With PBEsol, we obtain for a sulfur substitutional on iodine (S_I) (4-fold site) in tetragonal SrLi4Se2I2 (P4/mmm) (1-in-8 replacement) a net spin moment of the cell of 0.926 μB and a largest spin moment on one atom of 0.212 μB.
Calculations on a germanium substitutional on phosphorus (Ge_P) (next to 3 Al and 1 Ga) in trigonal AlGa2P2As (P3m1) (1-in-8 replacement) with SCAN (remark: doubtful) yield a net spin moment of the cell of 0.110 μB and a largest spin moment on one atom of 0.011 μB.
With PW91, we obtain for a neutral hafnium vacancy (V_Hf) (4-fold site) in tetragonal SnHf2SiO8 (I-4m2) (calculated in a cell of 24 atoms) a net spin moment of the cell of 4 μB and a largest spin moment on one atom of 0.320 μB.
Calculations on a neutral B vacancy in CsBC7 (Amm2) (36-atom cell) with PBEsol yield a net spin moment of the cell of 1 μB and a largest spin moment on one atom of 0.311 μB.
Calculations on a neutral scandium antisite on the antimony site (Sc_Sb) in half-Heusler PtScSb (F-43m) (calculated in a cell of 24 atoms) with r2SCAN yield a net spin moment of the cell of 2 μB and a largest spin moment on one atom of 0.263 μB.
Calculations on an arsenic substitutional on sulfur (As_S) in orthorhombic Mg3SSeTe (Imm2) (1-in-5 replacement) with r2SCAN yield a net spin moment of the cell of 0.996 μB and a largest spin moment on one atom of 0.338 μB.
Calculations on C substituting for O in rutile HfO2 (P42/mnm) (1 in 16) with WC yield a net spin moment of the cell of 2 μB and a largest spin moment on one atom of 1.418 μB.
Calculations on a gold substitutional on platinum (Au_Pt) in trigonal PtCs2C2 (P-3m1) (1-in-6 replacement) with PBE (remark: doubtful: the moment doesn't fit the electron count, so bands are partly filled on this k-mesh) yield a net spin moment of the cell of 0.778 μB and a largest spin moment on one atom of 0.085 μB.